First-principles data

formula; case; functional; remark; Zn 2p core-level binding energy shift relative to the Zn average in the defect-free film [eV]
amorphous gallium zinc oxide with an atomic Ga:Zn ratio of 1:1; "Zn atom (with a share of the trapped electrons; neighbours O at 2.00, 2.01 and 2.06 Å; nearest metal Ga at 2.56 Å; 1.79 Å from the defect) at an O vacancy (charge 0; the missing O was bonded to 1 Ga and 3 Zn; nearest metals Zn at 1.5 Å, Ga at 1.7 Å, Zn at 1.8 Å, Zn at 2.5 Å and Ga at 3.3 Å)"; r2SCAN ΔSCF; "not checked against measurements; a learned potential made the glass"; 0.29